Simulation summary

1. interstitial O at the coincidence interface of Si-terminated NiSi2(111) with Ta-terminated WC-type TaN(0001), one solute atom per 0.88 nm², matched at 7:12 surface cells, rotated by 10.9°, TaN strained by -1% and -1%: r²SCAN (remark: not checked against measurements; an idealized interface, with no sites tried inside the TaN) segregation energy at the most stable site, relative to an interstitial site in bulk NiSi2 (negative = favourable) -1.94 eV
2. interstitial F atom at the Σ5 (210)[001] symmetric tilt boundary of fluorite-structured NiSi2, 1 solute atom per 1.30 nm²: RPBE (remark: not checked against measurements) segregation energy at the most stable site, relative to an interstitial site in bulk NiSi2 (negative = favourable) -1.95 eV